Computed values

| Compound | Space group | Theory | Remark | ΔH_f [eV per atom] | measured |
|---|---|---|---|---|---|
| monoclinic BiGe2SbTe5 | Cm | PBEsol | - | -0.08 | - |
| InAl4P5 | R3m | MS0 | - | -0.68 | - |
| cubic Fe2InNb | Fm-3m | r2SCAN | - | 0.20 | - |
| orthorhombic Mo2Pb3Sb | Fmm2 | SOGGA11 | - | 0.19 | - |
| HgZnS2 | Pmn21 | optPBE-vdW | - | -0.52 | - |
| rhombohedral In3S | R-3m | HSE06 | doubtful: it includes the strain energy of another functional's geometry | -0.20 | - |
| monoclinic Ac3CsK2Te6 | C2/m | PBEsol | - | -1.45 | - |
| orthorhombic AuNi2Sr2 | Immm | LAK | doubtful: it includes the strain energy of another functional's geometry | -0.16 | - |
| orthorhombic PSb3Ti4 | Cmmm | HSE06 | - | -0.63 | - |
| Cd2HgZnTe4 | R3m | LDA | - | -0.22 | - |
| monoclinic SSe2Sn2 | Pm | optPBE-vdW | - | -0.42 | - |
| monoclinic Mg3O8Si2Zn | Cm | SevenNet-0+D3(BJ) (machine-learned potential) | - | -2.56 | - |
| orthorhombic CuPtTiW | Pmmm | PBEsol | - | -0.23 | - |
| cubic BaMg3O4 | Pm-3m | vdW-DF2 | - | -2.46 | - |
| Al4PAsSb2 | R3m | r²SCAN+D3(BJ) | - | -0.37 | - |
| trigonal Al2C2Hf3V | P3m1 | r2SCAN | - | -0.69 | - |
| BaCuSb | P-6m2 | LDA | - | -0.71 | - |
| tetragonal HfIn2Li2Zn | I4mm | PET-OMAD-S (machine-learned potential) | - | -0.24 | - |
| triclinic Br2Cl4InLiNa2 | P1 | PBEsol+D3(BJ) | doubtful: it includes the strain energy of another functional's geometry | -1.62 | - |
| rhombohedral CdPb3Se2Te2 | R3m | PET-MAD-S 1.6 (machine-learned potential) | - | -0.57 | - |
| cubic Br3PSr3 | Pm-3m | HSE06 | - | -2.01 | - |
| trigonal Ge4SiSn7 | P3m1 | LDA | - | 0.09 | - |
| Ni3Sb | Pm-3m | SevenNet-0 (machine-learned potential) | - | -0.17 | Ni3Sb (δ, Pmmn): formation enthalpy = -75.3 kJ/mol |
| HfTiWN3 | I4mm | MACE-MPA-0 (machine-learned potential) | - | -1.23 | - |